DFT results

formula; symmetry; case; functional; remark; energy per atom referenced to the C2 atomic arrangement [meV per atom]
orthorhombic ordered Hf0.5Zr0.5Ta0.5Nb0.5Sn; Aem2; -; BLYP; doubtful: it includes the strain energy of another functional's geometry; -0.101
triclinic B5P2AsSb2; P1; P1 ordering, 67% unlike pairs; RPA@r2SCAN; -; 1.577
SrAg2GeS2Se2; P21212; -; PBEsol; -; 1.221
monoclinic ordered MgSnP0.5As1.5; Cc; -; HSE06; doubtful: it includes the strain energy of another functional's geometry; 40.45
orthorhombic ordered BeSiP1.5As0.5; Fmm2; P1 ordering, 67% unlike pairs; r2SCAN; -; 8.117
monoclinic MgCdZnSe2S; P21; -; PBEsol; -; -1.687
triclinic Y3LuS4Te2; P-1; P-1 ordering, 36% unlike pairs; r2SCANh; doubtful: it includes the strain energy of another functional's geometry; -0.061
triclinic Cu2CdSnS2Se2; P1; P1 ordering, 67% unlike pairs; PBEsol; -; 3.513